With r2SCAN+rVV10, we obtain for an O atom (in C4H12HfO4; bonded to C and Hf; one of 2 alike) of reacted Hf(OMe)4 (turned into C4H12Cl2HfO4 (with Cl2 from the slab, on Si)) on Cl-terminated Si(100)-(2×1) (one Cl per dimer atom) (adsorbate coverage of 0.85 per nm²) (remark: other products may be lower) a r(O-C) of 1.40 angstrom, a r(O-Hf) of 1.91 angstrom and a vertical distance above the highest heavy atom of the adsorbate-free surface of 2.0 angstrom.